Calculated properties

amorphous In-Ga-Zn-O (In:Ga:Zn = 2:3:1), Zn atom (bonded to 5 O; 3.64 Å from the defect) at an O vacancy (charge 0; the missing O was bonded to 3 In; nearest metals In at 1.8 Å, In at 2.0 Å, In at 2.5 Å, Zn at 3.4 Å and Ga at 3.5 Å); HSE06 on r2SCAN geometries (remark: such values missed their lab check; a learned potential made the glass); ⁶⁷Zn quadrupolar coupling constant C_Q 9.1 MHz
HfC (hafnium carbide) (space group Fm-3m, No. 225), sheared along [110] on (001), cell otherwise free to relax; DFT-PBEsol; Cauchy shear stress at 21% shear strain 29.0 GPa; Cauchy shear stress at 24.5% shear strain 30.5 GPa; Cauchy shear stress at 28% shear strain 30.7 GPa; Cauchy shear stress at 31.5% shear strain 29.8 GPa
(0001) surface of β-Si3N4 with NH2 and NH coverages of 6.0 and 6.0 nm⁻², O atom (in a molecule with no bond to the surface; bonded to C and Si; accepting an H bond from N; one of 3 alike) of intact adsorbed SiPh(OMe)3, θ = 0.67 nm⁻²; r2SCAN on r2SCAN+rVV10 geometries; atoms-in-molecules (AIM) charge on O in the ground state -1.39 e; atoms-in-molecules (AIM) charge on O with the core vacancy present and its charge counted -0.79 e; Bader electron gain ΔN of the adsorbate in response to core ionization (overestimates the transferred charge) 0.05
α-cristobalite SiO2(101) with 4.9 single silanols per nm², O atom (in C2H6GaO3; bonded to C and O) of the adsorbed product of the step O-GaMe2* + O3 → O-GaMe(OOOMe)* (earlier: GaMe3 binds at O-H and loses Me as CH4), coverage 0.61 per nm²; PBEsol ΔSCF on r2SCAN+rVV10 geometries (remark: its lab check passed, but had no case like this; the product may have lower forms); O 1s binding energy (referenced to the vacuum level of the adsorbate-free surface, calibrated to one measured line) 539.03 eV; O 1s relative binding energy (substrate line set to zero) 1.09 eV
outward diffusion of H at the Al/Ir-terminated IrAl(110) surface, the most weakly bound atom of an adsorbed layer of 9.8 H atoms/nm² (5 per cell), with the others left on the surface, from its most stable site up to 2.15 Å deep to that on the surface; rev-vdW-DF2 (remark: not checked against measurements; the saddle leads to a state with another adatom moved; not the effective barrier, as the route passes a lower minimum that would trap the atom); E_TS − E_IS without zero-point energy 0.10 eV
zero-bias MIM junction of FE Hf0.5Zr0.5O2(001) (Pca2_1) with W(110) on both sides, 8 cation planes thick, ordered alloy, bcc W strained to fit the film, abrupt single-domain model, polarization counted from cubic fluorite, with Sc in place of all the outermost cations and 1/2 O removed for each outermost cation at its top interface; PBEsol with a finer k-mesh on r2SCAN+rVV10 geometries (remark: not checked against measurements); [E(P↑) − E(P↓)]/A -0.30 J/m^2
aqueous HF2⁻ etching of the Si–O bond in Si(C(CH3)3)(OH)2-OSiH3, a cluster model of a low-κ film or silane monolayer, 3 additional explicit water molecules, 1 M etchant, associative mechanism; r2SCAN-D4/SMD//B3LYP-D4 (remark: this method missed its lab check); free energy of activation ΔG_act (25 °C, max. rise from reactants or any prior minimum) 66.1 kJ mol⁻¹; log10 of the per-bond transition state theory rate in s⁻¹ at 25 °C in 1 M etchant 1.2
hexagonal boron nitride, pair made of a C atom occupying a B lattice site and a C atom occupying a B lattice site, at the measured lattice, charge +1, spin 1/2, about C2v symmetry, nucleus: B with 3 N at 1.42 to 1.52 Å, 2.49 Å from the atom with the most spin; DFT-HSE06 (remark: in a test radical the isotropic part was over 25% off the all-electron value); isotropic hyperfine parameter a for ¹¹B 1.90 MHz; A_dip(¹¹B) (A∥ = A_iso + 2A_dip) -0.31 MHz
interstitial H in amorphous In-Sn oxide (In:Sn = 5:1), 155-atom sample no. 2; DFT-r2SCAN (remark: a learned potential made the glass; the activation energy is too high, to judge by measurements on In-Ga-Zn oxides); percolation threshold energy for long-range hopping above the most stable site, charge state +1 1.39 eV
bare m-HfO2(001) surface, surface Hf atom (bonded to 6 O, and to Cl of the adsorbate; 1.2 Å below the adsorbate-free surface's top heavy atom) beside reacted SiCl4 (split into Cl3Si (on Hf and O) and Cl (on Hf)), θ = 0.95 nm⁻²; r2SCAN ΔSCF on r2SCAN+rVV10 geometries (remark: its lab check passed, but had no case like this; the surface is metastable, as it has a lower form; includes a rearrangement of the slab; its calibration, in a metal, may not carry over; other products may be lower; less sure for a transition metal in a compound); Hf 4f7/2 binding energy (referenced to the vacuum level of the adsorbate-free surface, calibrated to one measured line) 22.53 eV
PH2* → PH* + H* on θ-CuAl2(101) (Al/Cu-terminated); harmonic transition-state theory on r2SCAN+rVV10//rev-vdW-DF2 (remark: the same calculation in rev-vdW-DF2 missed its lab check on barriers); log10 k_fwd (s⁻¹) at 200 °C 6.9; log10 k_fwd (s⁻¹) at 300 °C 8.0; log10 k_fwd (s⁻¹) at 400 °C 8.8; log10 of the reverse rate coefficient in s⁻¹ per surface site at 300 °C, for unit coverages of the reacting species 5.3
amorphous gallium zinc oxide with an atomic Ga:Zn ratio of 2:1, O atom (bonded to 1 Ga and 3 Zn at 1.84 to 2.18 Å), sample 6, generated by quenching, no defect introduced; LAK on r2SCAN geometries (remark: such values missed their lab check; a learned potential made the glass); ¹⁷O NMR quadrupolar coupling parameter C_Q -2.29 MHz
perovskite SrZrO3 with 1 In for Zr and 1 F for O in 8 formula units, lowest arrangement found, stress-free, space group P1, pseudocubic axes a ≤ b ≤ c; PBEsol on r2SCAN+rVV10 geometries (remark: not checked against measurements); average strontium Born charge along a 2.50 e; mean Sr BEC along b 2.50 e; average c-axis Born charge of strontium 2.48 e; average zirconium Born charge along a 5.83 e; mean Zr BEC along b 5.81 e; average c-axis Born charge of zirconium 5.70 e
the gas-phase ligand exchange Co(Me-amd)2 + Al(CH3)3 → Co(Me-amd)(CH3) + Al(Me-amd)(CH3)2, Me-amd: N,N'-dimethylacetamidinate; PW6B95-D3(BJ)//ωB97X-D3(BJ) (remark: not checked against measurements); ΔH≠ at T = 298 K, quartet spin surface, step 1 of 2, relative to separated reactants -108.4 kJ mol⁻¹
gaseous PCl2(NEt2), name: dichloro(diethylamino)phosphine; G0W0@ωB97X-D3(BJ)//ωB97X-D3(BJ); ionization energy of occupied level 7, counted from the highest, degenerate levels grouped 13.0 eV; ionization energy of occupied level 8, counted from the highest, degenerate levels grouped 13.0 eV; ionization energy of occupied level 9, counted from the highest, degenerate levels grouped 13.6 eV; ionization energy of occupied level 10, counted from the highest, degenerate levels grouped 14.1 eV; ionization energy of occupied level 11, counted from the highest, degenerate levels grouped 14.1 eV; ionization energy of occupied level 12, counted from the highest, degenerate levels grouped 15.1 eV
4H-silicon carbide (space group P6_3mc, No. 186), Sc atom occupying a C lattice site, 4H crystal, +1 charged defect, Sc relaxes away from the C h-site, interstitial-like with an adjacent vacancy; PBEsol (partly with r2SCAN force constants) + T-matrix (remark: not checked against measurements; the defect's scattering is probably a little low; a charged defect's resonance can depend on the cell's size; from a small supercell, whose images affect the defect strongly); f_res,min from the phonon scattering phase shifts, sharp or broad resonance 5.7 THz